First-principles data

Compound & Space group & Theory & Bulk modulus B$_0$ [GPa] \\
\hline
Li6AsP & P-6m2 & PBEsol & 38 \\